Formula & Case & Method & Remark & Minimum bond distance r_min(Al–O) [Å] & Maximum Al–O bond length [Å] & Interatomic distance of the Al-N bond (substrate to adsorbate) [Å] \\
\hline
amorphous Al2O3 surface at a coverage of 7.2 OH per nm² & surface Al atom (bonded to 5 O, and to N of the adsorbate; 1.9 Å below the adsorbate-free surface's top heavy atom) beside intact adsorbed BuNH2, surface coverage 0.90 nm⁻² & r²SCAN+rVV10 & one small patch, and a learned potential made the glass; the surface is metastable, as it has a lower form & 1.83 & 2.13 & 2.06 \\